With r2SCAN+rVV10, we obtain for the neutral Se vacancy in Cs₂HfSe₃ in Cmcm (Se-rich) a ΔEf of 4.24 eV.
Calculations on Tl₃LaO₆ in P2₁/m with HSE06 yield a calculated min. direct gap of 1.45 eV and a calculated band gap in the presence of spin-orbit coupling of 1.25 eV.
Calculations on Ge3SiTe4 in R3m with HSE06 yield a calculated energy band gap of 0.43 eV.
With r2SCAN, we obtain for the (10-1) surface of Nd6RhTe5 in C2/m (remark: on (10−1), O next to Nd, H to Nd and Rh) an Ea(H₂O* dissociation, r2SCAN) of 0.16 eV, a final-state energy for H₂O dissociation onto adjacent sites (r2SCAN) of -2.06 eV and an ETS for H₂O dissociation in r2SCAN of -0.66 eV.
With RPA, on RPBE's structures, we obtain for the (011̄2) face of L11 PtCu (sites: 1) a RPA adsorption energy of O of 0.80 eV.
With HSE06, we obtain for Ba3ZnSb2O9 in P63/mmc a calculated min. direct gap of 4.13 eV.
With r2SCAN, we obtain for the (145̄0) face of Lu₃Pt₄ in R3̄ a workfunction of 3.91 eV.
With r2SCAN+rVV10, we obtain for Sr2PbO4-type cadmium orthostannate a magnetization M of 0.00 μ_B/atom.
Calculations on LaCCl in C2/m with r2SCAN+rVV10 yield a modulus of elasticity in shear of 17 GPa and an E of 43 GPa.
With the study of a defect (r2SCAN+rVV10, against HSE06's band edges, with one trapped carrier's self-interaction removed), we obtain for Si on Te's site in Cd7ZnTe8 in F-43m an E_f(defect) at EF = (EV + EC)/2 for the most favorable chemical potentials of 2.36 eV and a defect formation energy at mid-gap on the lowest-energy site under the most favorable growth conditions of 2.24 eV.
With r2SCAN+U ΔSCF, scaled to measurement, we obtain for SrZnOSe in P6₃mc an estimated energy of the first Ce³⁺ 4f–5d absorption band of 3.29 eV.
With r2SCAN, we obtain for Ba₃In₂O₅ClF in I4mm a calculated energy band gap of 2.03 eV.